DFT results

With r2SCAN+rVV10, we obtain for the band of the rock of CH2 bonded to C and N (mixed with the rock of CH3 bonded to C; 4 modes per cell) at the reacting site after the step Hf(NEtMe)4 → Hf(NEtMe)3* + NEtMe* on clean Si(100)-p(2×2) with buckled dimers (1.2 nm² cell) (remark: the product may have lower forms) a contribution of the assigned motion to the band of 47 %. Calculations on Si substituting for Al at the coincidence interface of NiAl(110) with two sheets of graphene (substituting on the most compressed Al site, one solute atom per 1.04 nm², matched at 9:20 surface cells, rotated by 30°, graphene strained by 0.8% and -1.2%) with r2SCAN+rVV10 (remark: not checked against measurements; an idealized interface, with no sites tried inside the graphene) yield a segregation energy from substitutional solution in the NiAl bulk (negative when the solute is bound) of -0.21 eV. Calculations on an isolated Cu adatom on 2 ML of pseudomorphic Rh on Ir(111) with RPBE (remark: not checked against measurements; the added element's arrangement is assumed) yield a minimum activation energy for surface diffusion by hopping of 0.101 eV. With CCSD(T)//ωB97X-D3(BJ), we obtain for the gas-phase dissociative electron attachment e⁻ + ScHCl2 → ScCl2 + H⁻ (remark: not checked against measurements) a thermochemical reaction threshold ΔE(0 K) of 2.54 eV. With GGA-PBEsol, we obtain for wurtzite-structure Al0.67Sc0.33N with 16.7% of its cation sites occupied by La ((0001) film at -1% biaxial strain, one quasi-random Al24Sc16La8N48 cell, uniform polarization reversal through the layered hexagonal structure) (remark: not checked against measurements) a barrier height for polarization switching of 257.4 meV per formula unit, an energy of the polarization-reversed state with respect to the starting state, for a fixed dopant arrangement of 0.3 meV per formula unit and a Ps along c (ΔP/2) of 99.8 μC/cm². Calculations on the reaction OH* + BuSH → SBu* + H2O (BuSH = butanethiol) on amorphous WO3 with 4.1 OH per nm² (a model of tungsten's native oxide) (1.46 nm² cell) with ωB97M-V//r2SCAN+rVV10 (remark: r2SCAN+rVV10 missed its lab check on barriers; from a constrained structure, not a true saddle; one patch of a glass that a learned potential made) yield an activation barrier relative to the adsorbed state of 1.66 eV and a TS energy relative to separated reactants of 0.81 eV. Calculations on C on O's site in monoclinic HfO2 (P21/c) (charge +4, on the O site with 3 Hf at 2.04 to 2.14 Å) with r²SCAN yield an O Bader charge (one atom, 3.7 Å from the defect center) of -1.30 e, an O Bader charge (one atom, 3.8 Å from the defect center) of -1.35 e, an O Bader charge (one atom, 4.4 Å from the defect center) of -1.31 e and an O Bader charge (one atom, 4.5 Å from the defect center) of -1.32 e. With optB88-vdW//rev-vdW-DF2, we obtain for the reaction RuCp2* + H* → Ru(Cp)* + CpH* on Ru/Si-terminated CsCl-type RuSi(110) (remark: the same calculation in rev-vdW-DF2 missed its lab check; the path may rise further; only an estimate, as no saddle converged) an energy barrier measured from the isolated adsorbed reactants of 0.08 eV. With rev-vdW-DF2//r2SCAN+rVV10, we obtain for the reaction C5H14NSi* + H2 → SiMe3(NMe2) + H* at a full inhibitor layer of (dimethylamino)trimethylsilane (bound by SiMe3(NMe2) → SiC5H14N* + ½ H2; 1.9 per nm²) on Ru(0001) (clean surface) (1.57 nm² cell) (remark: r2SCAN+rVV10 missed its lab check on layers' densities and losses; a barrierless path may exist) a TS energy relative to separated reactants of 0.01 eV and a largest step barrier relative to a minimum on the path of 0.95 eV. With RPBE//rev-vdW-DF2, we obtain for the elementary step SiH2I* → SiH2* + I* over the silicon-terminated (021) facet of C49-phase TiSi2 (axis convention a < c < b) (remark: not checked against measurements) a ΔE_rxn (species adsorbed separately) of -0.27 eV. Calculations on an O atom (bonded to 1 In, 1 Ga and 1 Zn; 3.21 Å from the defect) at an O vacancy holding one H (charge +1; as H on metal; the missing O was bonded to 2 Ga and 1 Zn; nearest metals Ga at 1.8 Å, Zn at 1.8 Å, Ga at 2.9 Å, Zn at 3.8 Å and Ga at 3.9 Å) in InGaZnO4 (amorphous) with LAK on r2SCAN geometries (remark: such values missed their lab check; a learned potential made the glass) yield a ¹⁷O quadrupolar coupling constant C_Q of 4.56 MHz. With rev-vdW-DF2, we obtain for an interstitial S atom located within the sheet of suspended single-layer Janus 2H-MoSSe (remark: the same atoms are lower as another defect; not checked against measurements) a formation energy of the neutral defect relative to α-S of 4.67 eV. With r²SCAN, we obtain for vacancy-mediated migration of Al in cubic TiN (Fm-3m, no. 225) (on Ti's site, paired with a vacancy of Ti, rich limits set by the pure elements or spontaneous vacancies, ignoring other compounds) (remark: this method missed its lab check; diffusion in real samples may be far faster) an activation energy of diffusion with equilibrium vacancies, Ti-rich of 5.89 eV and an activation energy of diffusion with equilibrium vacancies, N-rich of 3.68 eV. Calculations on an O atom (neighbours Ga at 1.80 Å (which has 4 O), Zn at 2.06 Å (5 O), In at 2.09 Å (6 O)) in amorphous In-Ga-Zn-O (In:Ga:Zn = 2:2:1) (defect-free, quenched sample 4, 1 eV broadening, energy scale calibrated to ZnO's measured peak) with LAK with a full core hole on r2SCAN geometries (remark: such values missed their lab check; a learned potential made the glass) yield an O K-edge absorption onset at a cross section of 0.25 Mb of 531.55 eV, an O K-edge absorption centroid position in the 528–548 eV window of 538.64 eV, a X-ray absorption peak energy Ep (O K edge, 1st of 3 peaks) of 533.8 eV, a position of the 2nd of 3 oxygen K-edge absorption peaks of 539.3 eV and a photon energy at the 3rd of 3 O K-edge absorption maxima of 544.5 eV. With RPBE on r2SCAN geometries, we obtain for Cu on Ru's site in amorphous Ru72B28 (mean over sites) (remark: not checked against measurements; a learned potential made the glass) a formation energy of the substitutional atom, bulk Cu and Ru references of 0.26 eV. Calculations on a neutral Rb atom interacting with a neutral Te atom in vacuum (lowest electronic state found, positive if the Te end is positive) with scalar-relativistic r2SCAN yield a dipole moment μ at an interatomic distance of 1.3 Å of -0.71 D, a dipole moment μ at an interatomic distance of 1.4 Å of -0.90 D, a dipole moment μ at an interatomic distance of 1.5 Å of -0.95 D, a dipole moment μ at an interatomic distance of 1.6 Å of -0.84 D, a dipole moment μ at an interatomic distance of 1.8 Å of -1.78 D and a dipole moment μ at an interatomic distance of 2 Å of -4.77 D.